Simulation summary

## rutile tin dioxide, Ta_Sn-Zn_Sn, charge +1, spin 1, about C1 symmetry, nucleus: Sn with 6 O at 2.02 to 2.19 Å, 4.93 Å from the atom with the most spin
HSE06 hybrid DFT results
remark: the isotropic part lacks core polarization
smallest-magnitude principal value of the ¹¹⁹Sn hyperfine tensor: 65.1 MHz
intermediate-magnitude principal component of the tin-119 hyperfine interaction: 67.9 MHz
largest-magnitude principal value of the ¹¹⁹Sn hyperfine tensor: 75.7 MHz